First-principles data

According to LC-ωPBE-D3(BJ)/SMD//B3LYP-D4, the aqueous cleavage of the Si-Si bond of SiH2(OH)-SiH2BH3⁻ (a cluster model of boron-doped silicon) by HF2⁻ (3 further explicit waters, etchant at 1 mol/L, associative path) (remark: this method missed its lab check; continuum solvation is poor at so high a charge) has a Gibbs free energy of the reactant complex relative to the separated reactants at 25 °C of 26.3 kJ/mol, a free energy ΔG of the reaction intermediate referenced to infinitely separated reactants (adduct, 25 °C) of 57.1 kJ/mol, a ΔG‡ of TS2 for Si–Si scission with 2 H transfers at 25 °C, measured from the separated reactants of 145.3 kJ/mol and a Gibbs free energy of the product complex relative to the separated reactants at 25 °C of -84.2 kJ/mol.

According to LC-ωPBE-D3(BJ)/SMD//B3LYP-D4, HF attack on a Si(OSiH$_3$)$_3$-OSiH$_3$ cluster representing SiO$_2$ with Si–O bond rupture in aqueous medium (3 additional explicit water molecules, 1 M etchant, associative mechanism) (remark: this method missed its lab check) has a Gibbs free energy of the reactant complex relative to the separated reactants at 25 °C of 35.8 kJ/mol, a Gibbs free energy of the first transition state (Si-F bond formation and H transfer) relative to the separated reactants at 25 °C of 68.8 kJ/mol, a G$_{rel}$ of the 1st intermediate (adduct, T = 25 °C, referenced to separated reactants) of 66.8 kJ/mol, a Gibbs free energy change from the separated reactants to the second intermediate, an adduct, at 25 °C of 53.4 kJ/mol and a Gibbs free energy of the product complex relative to the separated reactants at 25 °C of 33.4 kJ/mol.

According to ωB97M-V/C-PCM//B3LYP-D4, the aqueous cleavage of the Si-O bond of Si(OH)2F-OSi(OH)3 (a cluster model of SiO2) by water (helped by NH4⁺) (3 additional explicit water molecules, 1 M etchant, associative mechanism) (remark: this method missed its lab check) has a Gibbs free energy of the reactant complex relative to the separated reactants at 25 °C of 8.6 kJ/mol, a Gibbs free energy change at 25 °C from the separated reactants to transition state 1 (Si-O bond-forming step) of 40.9 kJ/mol, a G$_{rel}$ of the 1st intermediate (adduct, T = 25 °C, referenced to separated reactants) of 41.3 kJ/mol, a relative Gibbs energy of TS2 (hydrogen transfer, 25 °C, separated reactants as zero) of 64.1 kJ/mol, a Gibbs free energy change from the separated reactants to the second intermediate, an adduct, at 25 °C of 58.0 kJ/mol and a ΔG(TS3, H transfer) vs. separated reactants at 25 °C of 67.1 kJ/mol.

At the ωB97M-V/SMD//B3LYP-D4 level, the aqueous cleavage of the Zn-O bond of Zn(OH)(H2O)2-OIn(OH)2(H2O) (a cluster model of an oxide of In, Ga, Zn or Sn, such as IGZO or ITO) by HF with H3O⁺ (3 further explicit waters, etchant at 1 mol/L, its parts already together, a path on which the metal first binds the new group) (remark: this method missed its lab check; includes the metal's uptake of water; the metal may hold too few waters; forms with a further bridge, which can be much lower, were left out) shows a Gibbs free energy of the reactant complex relative to the separated reactants at 25 °C of -91.2 kJ/mol, a Gibbs free energy change at 25 °C from the separated reactants to transition state 1 (Zn-F bond-forming step) of -76.3 kJ/mol, a Gibbs free energy change from the separated reactants to the bond-intact intermediate bearing a new non-water ligand on the metal center at 25 °C of -103.9 kJ/mol, a ΔG of TS2 vs. separated reactants (Zn–O cleavage, 25 °C) of -64.2 kJ/mol and a Gibbs free energy of the product complex relative to the separated reactants at 25 °C of -75.0 kJ/mol.

At the PBE0-D3(BJ)/SMD//B3LYP-D4 level, Si–Si bond cleavage in the silicon cluster model SiH(SiH$_3$)$_2$-SiH$_3$ by OH⁻ in the presence of N(CH$_3$)$_4$⁺ in aqueous solution (3 extra explicit H2O, [preassociated etchant] = 1 M, associative mechanism) (remark: this method missed its lab check) shows a Gibbs free energy of the reactant complex relative to the separated reactants at 25 °C of 27.4 kJ/mol, a Gibbs free energy change at 25 °C from the separated reactants to transition state 1 (Si-O bond-forming step) of 50.2 kJ/mol, a G$_{rel}$ of the 1st intermediate (adduct, T = 25 °C, referenced to separated reactants) of 33.0 kJ/mol, a ΔG$_{TS2}$ (Si-Si breaking, T = 25 °C, relative to the free reactants) of 60.2 kJ/mol, a Gibbs free energy of the second intermediate (bond cleaved, new group on the central atom) relative to the separated reactants at 25 °C of 46.3 kJ/mol and a Gibbs free energy of the product complex relative to the separated reactants at 25 °C of -38.6 kJ/mol.

At the ωB97M-V/SMD//B3LYP-D4 level, the aqueous cleavage of the Si-O bond of Si(OH)F2-OSiH3 (a cluster model of SiO2) by water (helped by NH4⁺) (3 additional explicit water molecules, 1 M etchant, associative mechanism) (remark: this method missed its lab check) shows a Gibbs free energy of the reactant complex relative to the separated reactants at 25 °C of 19.0 kJ/mol, a Gibbs free energy change at 25 °C from the separated reactants to transition state 1 (Si-O bond-forming step) of 39.5 kJ/mol, a G$_{rel}$ of the 1st intermediate (adduct, T = 25 °C, referenced to separated reactants) of 28.4 kJ/mol, a Gibbs free energy change from the separated reactants to the second intermediate, an adduct, at 25 °C of 35.5 kJ/mol, a Gibbs free energy of the third intermediate (adduct) relative to the separated reactants at 25 °C of 50.2 kJ/mol and a Gibbs free energy of the product complex relative to the separated reactants at 25 °C of 28.8 kJ/mol.

At the r2SCAN-D4/SMD//B3LYP-D4 level, water attack on cluster-modeled Y$_2$O$_3$ (Y(OH)F(H$_2$O)-OY(OH)$_2$(H$_2$O)) with Y-O bond rupture in aqueous solution (model with 3 extra explicit waters, bond hydrolysis in pure water) (remark: this method missed its lab check; includes the metal's uptake of water; the metal may hold too few waters; forms with a further bridge, which can be much lower, were left out) shows a Gibbs free energy of the reactant complex relative to the separated reactants at 25 °C of -78.2 kJ/mol, a ΔG‡ (Y–O cleavage, 25 °C, vs. separated reactants) of -39.8 kJ/mol and a Gibbs free energy of the product complex relative to the separated reactants at 25 °C of -56.2 kJ/mol.

At the PBE0-D3(BJ)/SMD//B3LYP-D4 level, aqueous In-O scission with H$_2$O$_2$ as the etching species (no O-O cleavage, In(OH)$_2$(H$_2$O)-OIn(OH)$_2$(H$_2$O) cluster for In$_2$O$_3$) (explicit solvation by 3 further H2O, 1 mol dm⁻³ etchant, mechanism in which the metal first coordinates the new ligand) (remark: this method missed its lab check; includes the metal's uptake of water; the metal may hold too few waters; forms with a further bridge, which can be much lower, were left out) shows a Gibbs free energy of the reactant complex relative to the separated reactants at 25 °C of -33.8 kJ/mol, a Gibbs free energy change at 25 °C from the separated reactants to transition state 1 (In-O bond-forming step) of -15.9 kJ/mol, a relative free energy ΔG of IM1 at 25 °C (bond still intact, new ligand other than water at the metal centre, separated reactants taken as zero) of -24.5 kJ/mol, a Gibbs free energy change from the isolated reactants to the second transition state (involving 2 H transfers) at 25 °C of -22.2 kJ/mol, a ΔG of the second intermediate vs. separated reactants (bond intact, new ligand other than H2O on the metal, 25 °C) of -31.0 kJ/mol and a Gibbs free energy of TS3 (In-O bond cleavage) relative to the separated reactants at 25 °C of 3.4 kJ/mol.

According to ωB97M-V/SMD//B3LYP-D4, aqueous-phase Si–Cl bond scission in SiCl$_3$-Cl by water (aided by HF) (3 additional explicit water molecules, 1 M etchant, associative mechanism) (remark: this method missed its lab check) has a Gibbs free energy of the reactant complex relative to the separated reactants at 25 °C of 36.1 kJ/mol, a Gibbs free energy of the first transition state (Si-F bond formation and H transfer) relative to the separated reactants at 25 °C of 54.2 kJ/mol, a G$_{rel}$ of the 1st intermediate (adduct, T = 25 °C, referenced to separated reactants) of -0.5 kJ/mol, a ΔG‡(TS2) with respect to the separated reactants for Si–O bond formation at 25 °C of 16.9 kJ/mol, a Gibbs free energy change from the separated reactants to the second intermediate, an adduct, at 25 °C of -4.7 kJ/mol and a free energy of TS3 with respect to the isolated reactants at 25 °C for Si–F bond cleavage with 2 hydrogen transfers of 52.8 kJ/mol.

According to ωB97M-V/C-PCM//B3LYP-D4, the H$_3$PO$_4$-induced splitting of the Si–N bond in a water-solvated silicon nitride cluster (Si(NH$_2$)(OH)$_2$-NHSiH$_3$) (3 additional explicit water molecules, 1 M etchant, associative mechanism) (remark: this method missed its lab check) has a Gibbs free energy of the reactant complex relative to the separated reactants at 25 °C of -12.7 kJ/mol, a Gibbs free energy change at 25 °C from the separated reactants to transition state 1 (Si-O bond-forming step) of 8.3 kJ/mol, a G$_{rel}$ of the 1st intermediate (adduct, T = 25 °C, referenced to separated reactants) of -37.0 kJ/mol, a relative Gibbs energy of TS2 (hydrogen transfer, 25 °C, separated reactants as zero) of 2.6 kJ/mol, a Gibbs free energy change from the separated reactants to the second intermediate, an adduct, at 25 °C of -27.2 kJ/mol and a Gibbs free energy of TS3 (Si-N bond cleavage) relative to the separated reactants at 25 °C of -12.0 kJ/mol.

At the LC-ωPBE-D3(BJ)/SMD//B3LYP-D4 level, Ge-Ge bond cleavage by F⁻ in the germanium cluster model Ge(GeH$_3$)$_3$-GeH$_3$ in water (3 extra explicit H2O, [etchant] = 1 M, direct route, no adduct) (remark: this method missed its lab check) shows a Gibbs free energy of the reactant complex relative to the separated reactants at 25 °C of 33.6 kJ/mol, a Gibbs free energy of the intermediate (bond cleaved, new group on the central atom) relative to the separated reactants at 25 °C of 170.2 kJ/mol, a relative Gibbs energy of TS2 (Ge-O formation and H transfer, 25 °C, separated reactants = 0) of 185.8 kJ/mol and a Gibbs free energy of the product complex relative to the separated reactants at 25 °C of 91.5 kJ/mol.

At the DLPNO-CCSD(T)/CBS//B3LYP-D4 plus ωB97M-V/SMD solvation level, the splitting of Si(OH)$_3$-OH at its Si-O bond by HF with water as the solvent (3 additional explicit water molecules, 1 M etchant, associative mechanism) (remark: this method missed its lab check) shows a Gibbs free energy of the reactant complex relative to the separated reactants at 25 °C of 21.3 kJ/mol, a Gibbs free energy change at 25 °C from the separated reactants to transition state 1 (Si-F bond-forming step) of 72.3 kJ/mol, a G$_{rel}$ of the 1st intermediate (adduct, T = 25 °C, referenced to separated reactants) of 39.9 kJ/mol, a Gibbs free energy change from the separated reactants to the second intermediate, an adduct, at 25 °C of 18.9 kJ/mol, a Gibbs free energy of TS3 (Si-O bond cleavage) relative to the separated reactants at 25 °C of 23.0 kJ/mol and a Gibbs free energy of the product complex relative to the separated reactants at 25 °C of -8.1 kJ/mol.

According to LC-ωPBE-D3(BJ)/SMD//B3LYP-D4, H$_3$O⁺-mediated hydrolytic rupture of the Zr–N bond of the oxidized zirconium nitride surface model ZrF$_3$-NHZr(OH)$_3$ in aqueous acid (3 additional explicit water molecules, 1 M etchant, hydrolysis) (remark: this method missed its lab check; includes the metal's uptake of water; the metal may hold too few waters; forms with a further bridge, which can be much lower, were left out) has a Gibbs free energy of the reactant complex relative to the separated reactants at 25 °C of -166.9 kJ/mol, a ΔG‡ (Zr–N cleavage, 25 °C, vs. separated reactants) of -106.2 kJ/mol and a Gibbs free energy of the product complex relative to the separated reactants at 25 °C of -234.9 kJ/mol.

According to ωB97M-V/SMD//B3LYP-D4, aqueous Si–Si hydrolysis of the silicon model cluster SiH$_2$(OH)–SiF$_3$ (microsolvated by 3 additional waters, in pure water, associative channel) (remark: this method missed its lab check) has a Gibbs free energy of the reactant complex relative to the separated reactants at 25 °C of 12.4 kJ/mol, a G$_{rel}$ of the 1st intermediate (adduct, T = 25 °C, referenced to separated reactants) of 25.6 kJ/mol, a Gibbs free energy change from the separated reactants to the second intermediate, an adduct, at 25 °C of 49.2 kJ/mol, a Gibbs free energy change ΔG from the free reactants to the 3rd intermediate (bond broken, central atom bearing a new group) at 25 °C of 24.8 kJ/mol and a Gibbs free energy of the product complex relative to the separated reactants at 25 °C of -99.2 kJ/mol.

According to ωB97M-V/C-PCM//B3LYP-D4, aqueous-phase Si–N bond scission by HF + H$_3$O⁺ in the SiBN model cluster Si(NH$_2$)$_3$-NHBH$_2$ (3 extra explicit H2O, [preassociated etchant] = 1 M, associative mechanism) (remark: this method missed its lab check) has a Gibbs free energy of the reactant complex relative to the separated reactants at 25 °C of -29.2 kJ/mol, a Gibbs free energy change at 25 °C from the separated reactants to transition state 1 (Si-O bond-forming step) of -27.0 kJ/mol, a G$_{rel}$ of the 1st intermediate (adduct, T = 25 °C, referenced to separated reactants) of -39.0 kJ/mol, a Gibbs free energy change from the separated reactants to the second intermediate, an adduct, at 25 °C of -98.8 kJ/mol, a free energy of the third transition state (2 hydrogen transfers) relative to the isolated reactants at 25 °C of -71.9 kJ/mol and a Gibbs free energy of the third intermediate (adduct) relative to the separated reactants at 25 °C of -98.4 kJ/mol.

At the LC-ωPBE-D3(BJ)/SMD//B3LYP-D4 level, the HF-induced splitting of the Si–N bond in a water-solvated silicon nitride cluster (SiH(OH)$_2$-NHSiH$_3$) (3 additional explicit water molecules, 1 M etchant, associative mechanism) (remark: this method missed its lab check) shows a Gibbs free energy of the reactant complex relative to the separated reactants at 25 °C of 22.1 kJ/mol, a Gibbs free energy change at 25 °C from the separated reactants to transition state 1 (Si-F bond-forming step) of 50.1 kJ/mol, a free energy ΔG of the reaction intermediate referenced to infinitely separated reactants (adduct, 25 °C) of -14.5 kJ/mol, a ΔG of TS2 vs. separated reactants (Si–N cleavage, 25 °C) of -6.5 kJ/mol and a Gibbs free energy of the product complex relative to the separated reactants at 25 °C of -33.9 kJ/mol.

At the PBE0-D3(BJ)/SMD//B3LYP-D4 level, HF$_2$⁻ attack on a Si(OSiH$_3$)(OH)$_2$-OH cluster representing SiO$_2$ with Si–O bond rupture in aqueous medium (3 additional explicit water molecules, 1 M etchant, associative mechanism) (remark: this method missed its lab check) shows a Gibbs free energy of the reactant complex relative to the separated reactants at 25 °C of 1.1 kJ/mol, a Gibbs free energy of the first transition state (Si-F bond formation and H transfer) relative to the separated reactants at 25 °C of 49.2 kJ/mol, a G$_{rel}$ of the 1st intermediate (adduct, T = 25 °C, referenced to separated reactants) of 32.3 kJ/mol, a Gibbs free energy change from the isolated reactants to the second transition state (involving 2 H transfers) at 25 °C of 38.5 kJ/mol, a Gibbs free energy change from the separated reactants to the second intermediate, an adduct, at 25 °C of 30.1 kJ/mol and a Gibbs free energy of TS3 (Si-O bond cleavage) relative to the separated reactants at 25 °C of 34.5 kJ/mol.

At the DLPNO-CCSD(T)/CBS//B3LYP-D4 plus ωB97M-V/SMD solvation level, the aqueous oxidation of the Si-Si bond of SiH2(OH)-SiH2PH2 (a cluster model of phosphorus-doped silicon) by H2O2 (explicit solvation by 3 extra waters, 1 molar etchant, oxidation in more than one elementary step) (remark: this method missed its lab check) shows a Gibbs free energy of the reactant complex relative to the separated reactants at 25 °C of 30.0 kJ/mol, a G$_{rel}$ of the 1st intermediate (adduct, T = 25 °C, referenced to separated reactants) of 90.1 kJ/mol, a Gibbs free energy change from the isolated reactants to the second transition state (involving 2 H transfers) at 25 °C of 95.8 kJ/mol, a Gibbs free energy change from the separated reactants to the second intermediate, an adduct, at 25 °C of 48.5 kJ/mol, a Gibbs energy of the third transition state relative to the separated reactants (Si-O forms, Si-Si breaks, O-O breaks and 3 H transfers, 25 °C) of 88.6 kJ/mol and a Gibbs free energy of the product complex relative to the separated reactants at 25 °C of -523.0 kJ/mol.

At the r2SCAN-D4/SMD//B3LYP-D4 level, rupture of the Ge–Si bond of GeH$_2$(SiH$_3$)-SiH$_3$ (a molecular model of SiGe) in water on attack by HO$_2$⁻ (whose O–O linkage stays intact) (3 extra explicit H2O, [etchant] = 1 M, direct route, no adduct) (remark: this method missed its lab check) shows a Gibbs free energy of the reactant complex relative to the separated reactants at 25 °C of 20.7 kJ/mol, a Gibbs free energy of the intermediate (bond cleaved, new group on the central atom) relative to the separated reactants at 25 °C of 113.6 kJ/mol, a relative Gibbs energy of TS2 (hydrogen transfer, 25 °C, separated reactants as zero) of 106.0 kJ/mol and a Gibbs free energy of the product complex relative to the separated reactants at 25 °C of 26.2 kJ/mol.

At the PBE0-D3(BJ)/SMD//B3LYP-D4 level, the acid hydrolysis of the Si-O bond in SiF$_3$-OH by aqueous H$_3$O⁺ (3 additional explicit water molecules, 1 M etchant, associative mechanism) (remark: this method missed its lab check; probably too high, as the hydronium must stay beside the bond) shows a Gibbs free energy of the reactant complex relative to the separated reactants at 25 °C of 25.9 kJ/mol, a Gibbs free energy change at 25 °C from the separated reactants to transition state 1 (Si-O bond-forming step) of 54.8 kJ/mol, a G$_{rel}$ of the 1st intermediate (adduct, T = 25 °C, referenced to separated reactants) of 48.2 kJ/mol, a Gibbs free energy change from the isolated reactants to the second transition state (involving 2 H transfers) at 25 °C of 66.3 kJ/mol, a Gibbs free energy change from the separated reactants to the second intermediate, an adduct, at 25 °C of 47.6 kJ/mol and a Gibbs free energy of TS3 (Si-O bond cleavage) relative to the separated reactants at 25 °C of 55.8 kJ/mol.

According to ωB97M-V/SMD//B3LYP-D4, the aqueous cleavage of the Si-O bond of Si(OSiH3)(OH)2-OSiH3 (a cluster model of SiO2) by water (helped by acetic acid) (3 additional explicit water molecules, 1 M etchant, associative mechanism) (remark: this method missed its lab check) has a Gibbs free energy of the reactant complex relative to the separated reactants at 25 °C of 13.9 kJ/mol, a Gibbs free energy change at 25 °C from the separated reactants to transition state 1 (Si-O bond-forming step) of 59.2 kJ/mol, a G$_{rel}$ of the 1st intermediate (adduct, T = 25 °C, referenced to separated reactants) of 49.6 kJ/mol, a Gibbs free energy change from the separated reactants to the second intermediate, an adduct, at 25 °C of 79.7 kJ/mol, a Gibbs free energy of the third intermediate (adduct) relative to the separated reactants at 25 °C of 75.5 kJ/mol and a Gibbs free energy of the product complex relative to the separated reactants at 25 °C of 31.4 kJ/mol.

According to DLPNO-CCSD(T)/CBS//B3LYP-D4 plus ωB97M-V/SMD solvation, the breaking of the silicon-silicon bond in Si(OH)$_3$-SiH$_3$ (a molecular model of silicon) by the NH$_2$O⁻ ion in water (3 additional explicit water molecules, 1 M etchant, associative mechanism) (remark: this method missed its lab check) has a Gibbs free energy of the reactant complex relative to the separated reactants at 25 °C of -31.1 kJ/mol, a Gibbs free energy change at 25 °C from the separated reactants to transition state 1 (Si-O bond-forming step) of 9.8 kJ/mol, a G$_{rel}$ of the 1st intermediate (adduct, T = 25 °C, referenced to separated reactants) of -3.8 kJ/mol, a ΔG$_{TS2}$ (Si-Si breaking, T = 25 °C, relative to the free reactants) of 16.1 kJ/mol, a Gibbs free energy of the second intermediate (bond cleaved, new group on the central atom) relative to the separated reactants at 25 °C of -14.0 kJ/mol and a ΔG(TS3, H transfer) vs. separated reactants at 25 °C of -11.3 kJ/mol.

According to PBE0-D3(BJ)/SMD//B3LYP-D4, the aqueous cleavage of the Ga-N bond of [Ga(OH)3-NH2]⁻ (a cluster model of GaN in an alkali) by acid hydrolysis with H3O⁺ (3 additional explicit water molecules, 1 M etchant, hydrolysis) (remark: this method missed its lab check; includes the metal's uptake of water; the metal may hold too few waters) has a Gibbs free energy of the reactant complex relative to the separated reactants at 25 °C of -101.9 kJ/mol, a ΔG‡ (Ga–N cleavage, 25 °C, vs. separated reactants) of -60.1 kJ/mol and a Gibbs free energy of the product complex relative to the separated reactants at 25 °C of -98.3 kJ/mol.

At the LC-ωPBE-D3(BJ)/SMD//B3LYP-D4 level, HF attack on a Si(GeH$_3$)$_3$-GeH$_3$ cluster representing SiGe with Si–Ge bond rupture in aqueous medium (3 additional explicit water molecules, 1 M etchant, associative mechanism) (remark: this method missed its lab check) shows a Gibbs free energy of the reactant complex relative to the separated reactants at 25 °C of 26.2 kJ/mol, a free energy of activation from the separated reactants to the first transition state at 25 °C (Si–F bond formation with 2 hydrogen transfers) of 114.5 kJ/mol, a G$_{rel}$ of the 1st intermediate (adduct, T = 25 °C, referenced to separated reactants) of 98.7 kJ/mol, a Gibbs free energy of the second intermediate (bond cleaved, new group on the central atom) relative to the separated reactants at 25 °C of 126.8 kJ/mol, a free energy of the third transition state (2 hydrogen transfers) relative to the isolated reactants at 25 °C of 130.5 kJ/mol and a Gibbs free energy of the product complex relative to the separated reactants at 25 °C of -6.3 kJ/mol.